DFT results

Compound, Case, Method, Remark, "ΔEb for hole capture, q = 0 (classical, from potential energy curves along the configuration coordinate) [eV]", Hole capture barrier from Marcus theory (initial charge state 0) [eV]
m-hafnium dioxide, "Fe_Hf defect, net spin 5 μB at charge +1 and 4 μB at charge 0", HISS, "the spin is unsure; a lower electronic state was found; the host also self-traps holes; such barriers missed their lab check, and real ones can be far lower", 0.01, 0.01